First-principles data

initially bare Si0.5Ge0.5(100), with buckled dimers (p(2×2)), after adsorbing 6.5 HF per nm², 1.23 nm² surface cell
functional: r2SCAN+rVV10
remark: a rebuilt layer, which a real surface needn't reach; one random arrangement of the alloy
mean Bader charge before the modification (surface Si bonded to 1 H of the added atoms): 0.14 e
mean length of the intact back bonds to Ge, Si before the modification (surface Si bonded to 1 H of the added atoms): 2.384 Å
mean length of the intact back bonds to Ge, Si after the modification (surface Si bonded to 1 H of the added atoms): 2.359 Å

rearranged, initially bare monoclinic HfO2(001) surface at an adsorbed HCl coverage of 0.9 nm⁻², 1.05 nm² surface cell
functional: r2SCAN+rVV10
mean Bader charge before the modification (surface O bonded to 1 H of the added atoms): -1.29 e
mean Bader charge after the modification (surface O bonded to 1 H of the added atoms): -1.30 e
mean length of the intact back bonds to Hf before the modification (surface O bonded to 1 H of the added atoms): 1.980 Å
mean length of the intact back bonds to Hf after the modification (surface O bonded to 1 H of the added atoms): 2.166 Å

initially bare TiN(100), after replacing 5.6 N per nm² by 3 F each, 0.71 nm² cell
functional: r2SCAN+rVV10
remark: a rebuilt layer, which a real surface needn't reach
mean Bader charge before the modification (surface Ti bonded to 1 F of the added atoms): 1.78 e
mean Bader charge after the modification (surface Ti bonded to 1 F of the added atoms): 1.86 e
mean length of the intact back bonds to N before the modification (surface Ti bonded to 1 F of the added atoms): 2.111 Å
mean length of the intact back bonds to N after the modification (surface Ti bonded to 1 F of the added atoms): 2.089 Å

pristine rutile TiO2(110) after adsorption of 2.6 HF/nm², 1.15 nm² surface cell
functional: r2SCAN+rVV10
remark: a rebuilt layer, which a real surface needn't reach; sensitive to the slab's thickness
mean Bader charge before the modification (surface Ti bonded to 1 F of the added atoms): 2.33 e
mean Bader charge after the modification (surface Ti bonded to 1 F of the added atoms): 2.39 e
mean length of the intact back bonds to O before the modification (surface Ti bonded to 1 F of the added atoms): 1.961 Å
mean length of the intact back bonds to O after the modification (surface Ti bonded to 1 F of the added atoms): 1.974 Å

rearranged amorphous SiO2 with free OH groups after adsorption of 2.8 HCl/nm², 1.45 nm² surface cell
functional: r2SCAN+rVV10
remark: a rebuilt layer, which a real surface needn't reach; one patch of a glass that a learned potential made
mean Bader charge before the modification (surface O bonded to 1 H of the added atoms): -1.59 e
mean Bader charge after the modification (surface O bonded to 1 H of the added atoms): -1.38 e
mean length of the intact back bonds to Si before the modification (surface O bonded to 1 H of the added atoms): 1.650 Å
mean length of the intact back bonds to Si after the modification (surface O bonded to 1 H of the added atoms): 1.626 Å

(2×1)-reconstructed Si(100) carrying one H on every dimer atom and 3.4 adsorbed HF/nm², 1.18 nm² surface cell
functional: r2SCAN+rVV10
remark: a rebuilt layer, which a real surface needn't reach
mean Bader charge before the modification (lifted surface Si bonded to 3 F of the added atoms): 0.68 e
mean Bader charge after the modification (lifted surface Si bonded to 3 F of the added atoms): 2.12 e
mean length of the intact back bonds to Si before the modification (lifted surface Si bonded to 3 F of the added atoms): 2.408 Å
mean length of the intact back bonds to Si after the modification (lifted surface Si bonded to 3 F of the added atoms): 2.329 Å

a rearranged form of bare β-Si3N4(0001), after replacing 2 N by 3 O at 2.0 places per nm², 1.50 nm² cell
functional: r2SCAN+rVV10
remark: a rebuilt layer, which a real surface needn't reach
mean Bader charge before the modification (surface Si bonded to 1 O of the added atoms): 3.16 e
mean Bader charge after the modification (surface Si bonded to 1 O of the added atoms): 3.21 e
mean length of the intact back bonds to N before the modification (surface Si bonded to 1 O of the added atoms): 1.752 Å
mean length of the intact back bonds to N after the modification (surface Si bonded to 1 O of the added atoms): 1.738 Å

HBr/AlN(10-10) (4.3 molecules nm⁻² adsorbed on the clean surface), 0.93 nm² surface cell
functional: r2SCAN+rVV10
mean Bader charge before the modification (surface N bonded to 1 H of the added atoms): -2.42 e
mean Bader charge after the modification (surface N bonded to 1 H of the added atoms): -2.10 e
mean length of the intact back bonds to Al before the modification (surface N bonded to 1 H of the added atoms): 1.804 Å
mean length of the intact back bonds to Al after the modification (surface N bonded to 1 H of the added atoms): 1.881 Å

initially bare GaN(10-10), after adsorbing 9.1 HF per nm², 0.99 nm² cell
functional: r2SCAN+rVV10
remark: a rebuilt layer, which a real surface needn't reach
mean Bader charge before the modification (lifted surface N bonded to 4 H of the added atoms): -1.59 e
mean Bader charge after the modification (lifted surface N bonded to 4 H of the added atoms): -1.14 e

initially bare bixbyite In2O3(111), after adsorbing 10.1 HCl per nm², 1.78 nm² cell
functional: r2SCAN+rVV10
remark: a rebuilt layer, which a real surface needn't reach
mean Bader charge before the modification (surface In bonded to 1 Cl of the added atoms): 1.91 e
mean Bader charge after the modification (surface In bonded to 1 Cl of the added atoms): 1.95 e
mean length of the intact back bonds to O before the modification (surface In bonded to 1 Cl of the added atoms): 2.163 Å
mean length of the intact back bonds to O after the modification (surface In bonded to 1 Cl of the added atoms): 2.196 Å

O-covered Cu(100) at a coverage of 23.7 O atoms/nm², starting from the clean surface, 1.01 nm² surface cell
functional: r2SCAN+rVV10
remark: a rebuilt layer, which a real surface needn't reach; its electronic state is in doubt; r2SCAN+rVV10's magnetism here may be an artefact
mean Bader charge before the modification (surface Cu bonded to 2 O of the added atoms): 0.00 e
mean Bader charge after the modification (surface Cu bonded to 2 O of the added atoms): 0.56 e
mean length of the intact back bonds to Cu before the modification (surface Cu bonded to 2 O of the added atoms): 2.516 Å
mean length of the intact back bonds to Cu after the modification (surface Cu bonded to 2 O of the added atoms): 2.656 Å

fluorinated wurtzite-type ZnO(10-10) (restructured, F-bearing) after a surface HF uptake of 0.7 molecules/nm², 1.34 nm² surface cell
functional: r2SCAN+rVV10
remark: a rebuilt layer, which a real surface needn't reach
mean Bader charge before the modification (surface Zn bonded to 1 F of the added atoms): 1.36 e
mean Bader charge after the modification (surface Zn bonded to 1 F of the added atoms): 1.40 e
mean length of the intact back bonds to F, O before the modification (surface Zn bonded to 1 F of the added atoms): 1.957 Å
mean length of the intact back bonds to F, O after the modification (surface Zn bonded to 1 F of the added atoms): 2.029 Å